First-principles data

CCSD(T)//ωB97X-D3(BJ) run on gas-phase addition of HI to WOF4 to form W(OH)F4I (remark: not checked against measurements) finished: reaction enthalpy ΔHr (298 K) = 35.4 kJ/mol
ωB97M-V//ωB97X-D3(BJ) run on gaseous GeH2(NMe2)2, name: bis(dimethylamino)germane (remark: not checked against measurements) finished: vertical ionization energy = 8.11 eV, adiabatic ionisation energy = 7.42 eV
one-shot HSE06 on r²SCAN+rVV10 orbitals and geometries run on a free-standing (-101) film of 8 cation layers cut from monoclinic (P21/c) ZrO2, at +1.5% biaxial strain, bare (remark: not checked against measurements; the k-mesh can miss a band edge) finished: energy from the valence band maximum to the vacuum level (average of both surfaces) = 7.37 eV, χ (mean of both faces) = 1.78 eV, calculated band-gap energy (counting any surface states) = 5.59 eV
r²SCAN+rVV10 run on wurtzite GaN co-doped with Ca (8.33% of cation sites) and Ti (8.33% of cation sites), (0001) film, in-plane biaxial strain -2%, a single quasi-random Ga40Ca4Ti4N48 configuration finished: effective CN of Ga = 3.9, mean interatomic distance from Ga to its bonded neighbors = 1.932 angstrom, effective CN of Ca = 4.0, mean interatomic distance from Ca to its bonded neighbors = 2.234 angstrom, effective CN of Ti = 3.9, mean interatomic distance from Ti to its bonded neighbors = 1.926 angstrom
a collision-limit estimate on ωB97M-V//PBE0-D3(BJ) run on gas-phase reaction ZrF4(NHMe2) → ZrF4 + HNMe2 (remark: not checked against measurements) finished: log10 of the upper limit to the high-pressure-limit rate constant (s⁻¹) at 200 °C = 5.9, log10 of the upper limit to the high-pressure-limit rate constant (s⁻¹) at 300 °C = 8.0, log10 of the upper limit to the high-pressure-limit rate constant (s⁻¹) at 400 °C = 9.5
r²SCAN+rVV10 run on dimerized Si(100)-(2×1) surface saturated with one H atom per dimer atom, tricarbonyl(1,3-cyclohexadiene)ruthenium adsorbed, 1.18 nm² of surface per supercell finished: adsorption-induced change in cell dipole moment, positive with the positive end outward = 0.19 e Å, zero-point energy correction to the adsorption energy = 0.01 eV, entropy of adsorption in the harmonic approximation at 250 °C and 1 bar = -187 J/(mol K)
r2SCAN run on amorphous InGaZnO4 of low density (5.24 g/cm³), In atom (bonded to 5 O; 2.64 Å from the defect) at an O vacancy holding two H (charge +2; as one H on metal and a hydroxyl; the missing O was bonded to 2 In and 2 Zn; nearest metals In at 2.0 Å, In at 2.2 Å, Zn at 2.2 Å, Zn at 2.3 Å and Ga at 3.4 Å) (remark: such values missed their lab check, which had only other elements; a learned potential made the glass) finished: ¹¹⁵In NQCC (C_Q) = -220 MHz, η (EFG) = 0.87
r²SCAN+rVV10 run on adsorbed C2F6 on bare Cu(111), adsorbed without dissociation, 1.14/nm² finished: shortest nonbonded F···Cu distance between adsorbate F and surface Cu = 3.07 angstrom, largest change in C-F bond length on adsorption = 0.003 angstrom, largest change in C-C bond length on adsorption = 0.001 angstrom